Q: What does r2SCAN+U+rVV10 give for CuCoAsO5 [P-1]?
A: The energy of formation is -1.19 eV/atom.

Task: estimate the r2SCAN result for BaMn2N2 [Immm].
Answer: energy of formation -0.65 eV/atom

Task: estimate the r2SCAN result for NaTlIn4 [Immm].
Answer: energy of formation -0.11 eV/atom

Q: What does r2SCAN+rVV10 give for CuHgSbSe3 [P213]?
A: The energy of formation is -0.15 eV/atom.